First-principles data

LDA predicts that a neutral Ba monovacancy in BaRhAl6 in #123 (32-atom cell, from the pure elements) (remark: doubtful: it includes the strain energy of another functional's geometry) has a defect formation enthalpy ΔHf of 3.73 eV.
PBEsol predicts that Sb substituting for Fe in FeCo2Ga in #225 (1 in 8) has an a of 5.684 Å, a ⟨d⟩ from the doped site to its 8 NNs of 2.504 Å and a lattice volume change on a per-atom basis of 2.561 %.
mBEEF predicts that a neutral B interstitial in VB3 in #166 (32-atom cell) has a density of states within about 0.4 eV of the Fermi energy of 0.216 states/eV per atom.
r²SCAN predicts that Pt substituting for Zn in rocksalt ZnO (1 in 27) has a ⟨d⟩ from the doped site to its 6 NNs of 2.254 Å and a lattice volume change on a per-atom basis of 1.518 %.
N12-SX predicts that the (010) facet of Hf2O in #58 (8.5 Å film) has a calculated band gap Eg of 0.00 eV.
LDA predicts that CuNi2Ag3Al2 in Pmm2 has a density of states within about 0.4 eV of the Fermi energy of 0.435 states/eV per atom.
r²SCAN+rVV10 predicts that an atomically thin sheet of Sn2Te3 in #62 (1 layer) has an enthalpy of formation of -0.08 eV per atom.
r²SCAN+rVV10 predicts that S substituting for N (site 2 of 2) in wurtzite-derived ZnSiN2 (1 in 16) has a ΔE_sub of 4.03 eV.
r²SCAN gives a neutral Zn monovacancy in SrZn3Ga2 in #191 (36-atom cell, from the pure elements) a defect formation enthalpy ΔHf of 0.56 eV.
r²SCAN gives Ge substituting for Sn in In2SnTe in #122 (1 in 8) a calculated energy separation between the highest filled and lowest empty states of 0.000 eV.
HSE06 gives MoAlCu4 in C2 a density of states within about 0.4 eV of the Fermi energy of 0.329 states/eV per atom, a spin polarisation near the Fermi level of -26.64 % and a maximum site-projected spin moment of 0.757 Bohr magnetons.
r²SCAN gives the (100) surface of NaAgIn2Te4 in I-42m (12.8 Å film) an ionization potential of 5.00 eV.
LDA predicts that the (10-10) facet of Pd6SnTe2 in #189 (12.9 Å film) (remark: doubtful: it includes the strain energy of another functional's geometry) has a surface energy of 1.05 J m⁻².
HSE06 predicts that the (001) facet of theta-CuGa2 in #123 (5.8 Å film) has a density of states within about 0.2 eV of the Fermi energy of 0.409 states/eV per atom.
HSE06 gives the (110) facet of ZrIr2Zn in #225 (8.9 Å film) a WF of 4.35 eV.
HSE12 gives TaMoReSe6 in #8 a calculated band gap Eg of 1.32 eV.
r²SCAN predicts that Nb4Ir5Zn in #123 has an a of 2.878 Å, a c lattice constant of 18.60 Å, a ρ of 15.07 g/cc, an average nearest-neighbor distance ⟨dNN⟩ of 2.740 Å and a shortest nearest-neighbor distance of 2.636 Å.
PBEsol gives SrAuP in #71 a ΘD (elastic) of 265.4 K.
optPBE-vdW predicts that a neutral Mo monovacancy in Ti3MoSi4 in #47 (32-atom cell) has a density of states within about 0.4 eV of the Fermi energy of 0.663 states/eV per atom.
BLYP gives neutral antisite Ni on the Ti sublattice in G-phase Ti6Ni7Al16 (29-atom cell) a density of states within about 0.4 eV of the Fermi energy of 0.511 states/eV per atom.
PBEsol gives Pb2STe in #160 a cell volume per atom of 30.3 A^3/atom.
Experimentally, undoped HfSiO4 (amorphous) has a band gap of 6.0 eV. TPSS predicts that Na substituting for Hf in HfSiO4 in I41/amd (25% Na) has a calculated maximum gap around the Fermi energy of 4.452 eV and a calculated energy separation between the highest filled and lowest empty states of 0.000 eV.
HISS predicts that a (001) surface slab of Nb2Cu (about 9 Å thick, with Cr for the outermost Nb) has a density of states within about 0.2 eV of the Fermi energy of 0.444 states/eV per atom, a spin polarisation near the Fermi level of 16.88 % and a maximum site-projected spin moment of 3.529 Bohr magnetons.
MACE-MPA-0+D3(BJ) (machine-learned potential) predicts that the (001) facet of K2HgCl4 in #12 (6.9 Å film) has a surface energy of 0.20 J m⁻².